Calculated properties

When gaseous SiHBr3 is calculated with PBE0-D3(BJ), the electric dipole moment is 0.62 D, the highest occupied molecular orbital (HOMO) energy is -8.55 eV, the calculated HOMO-LUMO energy gap is 7.35 eV, the ZPE is 32.9 kJ/mol, the standard entropy S° at 298 K is 348 J/(mol K) and the strongest IR band position (harmonic) is 764 1/cm. When gaseous Sn2C6H20O2, the dimer of Sn(Me)3(OH) (from the crystal with space group P21, an ordered model of a disordered crystal) is calculated with rev-vdW-DF2, the dipole moment μ is 5.89 D and the minimum harmonic wave number is 29 1/cm. We ran PBE0-D3(BJ) on gaseous Y(thd)3 (thd: 2,2,6,6-tetramethyl-3,5-heptanedionato) and found that its electric dipole moment is 0.64 D, its highest occupied molecular orbital (HOMO) energy is -6.44 eV, its calculated HOMO-LUMO energy gap is 5.22 eV, its ZPE is 2220.8 kJ/mol, its standard entropy S° at 298 K is 1144 J/(mol K) and its strongest IR band position (harmonic) is 1632 1/cm. When gaseous YCl3(CO) (name: carbonyltrichloroyttrium) is calculated with ωB97M-V without VV10//ωB97X-D3(BJ), the μ is 1.84 D. When the Rb + Tc system (two neutral atoms in free space) (sign convention: + for a positive Tc end, state: lowest found) is calculated with scalar-relativistic r2SCAN, the dipole moment at R = 0.3 Å is -2.12 D, the dipole moment at R = 0.4 Å is 3.94 D, the dipole moment at R = 0.45 Å is -1.19 D, the dipole moment at R = 0.5 Å is -1.00 D, the dipole moment at R = 0.6 Å is -1.02 D and the dipole moment at R = 0.7 Å is -1.28 D. We ran scalar-relativistic r2SCAN on the Ni + Nb system (two neutral atoms in free space) (sign convention: + for a positive Nb end, state: lowest found) and found that its dipole moment at R = 0.6 Å is 4.27 D, its dipole moment at R = 0.7 Å is 3.37 D, its dipole moment at R = 0.8 Å is 3.74 D, its dipole moment at R = 0.9 Å is 3.78 D, its dipole moment at R = 1 Å is 3.51 D and its dipole moment at R = 1.1 Å is 3.63 D. When gaseous Fe(CO)4(SMe2) (name: tetracarbonyl(dimethyl sulfide)iron) is calculated with ωB97M-V without VV10//ωB97X-D3(BJ), the μ is 4.51 D. When the Ag + Cd system (two neutral atoms in free space) (sign convention: + for a positive Cd end, state: lowest found) is calculated with scalar-relativistic r2SCAN, the dipole moment at R = 0.8 Å is 0.31 D, the dipole moment at R = 0.9 Å is -0.56 D, the dipole moment at R = 1 Å is -1.08 D, the dipole moment at R = 1.1 Å is -0.38 D, the dipole moment at R = 1.2 Å is -0.40 D and the dipole moment at R = 1.3 Å is -0.16 D. When gaseous CoCl2(OH2) (name: aquadichlorocobalt) is calculated with ωB97M-V without VV10//ωB97X-D3(BJ), the μ is 4.51 D. When gaseous CH2NH2 (name: aminomethyl radical) is calculated with ωB97M-V without VV10//ωB97X-D3(BJ), the μ is 1.16 D. We ran ωB97X-D3(BJ) on gaseous RuCp(OH)(CO)2 and found that its dipole moment μ is 3.45 D. We ran ωB97M-V without VV10//ωB97X-D3(BJ) on gaseous PbMe (name: methyllead) and found that its μ is 0.27 D. We ran scalar-relativistic r2SCAN on the Ne + Ga system (two neutral atoms in free space) (sign convention: + for a positive Ga end, state: lowest found) and found that its dipole moment at R = 1 Å is -3.98 D, its dipole moment at R = 1.1 Å is -3.86 D, its dipole moment at R = 1.2 Å is -3.72 D, its dipole moment at R = 1.3 Å is -3.54 D, its dipole moment at R = 1.4 Å is -3.31 D and its dipole moment at R = 1.5 Å is -3.04 D. We ran ωB97M-V without VV10//ωB97X-D3(BJ) on gaseous OCH2CF3 (name: 2,2,2-trifluoroethoxyl radical) and found that its μ is 2.18 D. We ran scalar-relativistic r2SCAN on an isolated pair of neutral O and Mg atoms (lowest electronic state found, positive if the Mg end is positive) and found that its dipole moment at R = 0.3 Å is -0.24 D, its dipole moment at R = 0.35 Å is -0.50 D, its dipole moment at R = 0.4 Å is -1.40 D, its dipole moment at R = 0.45 Å is -2.16 D, its dipole moment at R = 0.5 Å is -2.61 D and its dipole moment at R = 0.6 Å is -2.92 D. When gaseous Cr(CO)5 (name: pentacarbonylchromium) is calculated with ωB97M-V without VV10//ωB97X-D3(BJ), the μ is 2.33 D. When gaseous Ru(C5H4Me)2 (from the crystal with space group P21/c, 4 formula units per primitive cell, hypothetical packing copied from the Fe analogue) is calculated with rev-vdW-DF2, the dipole moment μ is 0.55 D, the minimum harmonic wave number is 31 1/cm and the ⟨Ru–C⟩ is 2.184 angstrom. We ran PBE0-D3(BJ) on gaseous SbH2Ph and found that its electric dipole moment is 0.83 D, its highest occupied molecular orbital (HOMO) energy is -7.16 eV, its calculated HOMO-LUMO energy gap is 6.31 eV, its ZPE is 273.0 kJ/mol, its standard entropy S° at 298 K is 372 J/(mol K) and its strongest IR band position (harmonic) is 1951 1/cm. When the P + Cl system (two neutral atoms in free space) (sign convention: + for a positive Cl end, state: lowest found) is calculated with scalar-relativistic r2SCAN, the dipole moment at R = 0.15 Å is -1.31 D, the dipole moment at R = 0.2 Å is -0.78 D, the dipole moment at R = 0.25 Å is 0.32 D, the dipole moment at R = 0.3 Å is 0.46 D, the dipole moment at R = 0.35 Å is 0.12 D and the dipole moment at R = 0.4 Å is 0.55 D. When gaseous Al(C2H5)(CH3)Cl is calculated with ωB97X-D3(BJ), the dipole moment μ is 2.17 D. When gaseous IrF4 is calculated with PBE0-D3(BJ), the electric dipole moment is 0.00 D, the highest occupied molecular orbital (HOMO) energy is -10.01 eV, the calculated HOMO-LUMO energy gap is 4.21 eV, the ZPE is 23.8 kJ/mol, the standard entropy S° at 298 K is 332 J/(mol K) and the strongest IR band position (harmonic) is 731 1/cm.